Simulation summary

crystal & symmetry & case & functional & remark & net spin magnetization integrated over the cell [μ_B] & maximum site-projected spin moment [μ_B] \\
\hline
Ba3HfO9Sn2 & No. 164 & point defect Bi_Sn, 25% Bi & r2SCAN & doubtful & 0.440 & 0.077 \\